| crystal | space group | functional | calculated bandgap energy [eV] | lab value |
|---|---|---|---|---|
| HfZr₂Se₆ | P-31m, #162 | HSE06 hybrid DFT | 1.03 | - |
| Sr₃MoO₆ | P2₁/c, #14 | HSE06 hybrid DFT | 3.75 | - |
| AlSi₄As | Pmn2₁, #31 | r2SCAN meta-GGA | 0.92 | - |
| 2H-AlN | - | GW (G₀W₀@r²SCAN) | 6.37 | band gap 6.28 eV (wurtzite, 300 K) |
| SbOF2 | C2/c | r²SCAN+rVV10 | 0.00 | - |
| SrO₂ | Cmce, #64 | HSE06 hybrid DFT | 5.36 | - |
| PtSnO₄ | P2₁2₁2, #18 | HSE06 hybrid DFT | 2.49 | - |
| Nb3BN | R-3 | r2SCAN meta-GGA | 0.00 | - |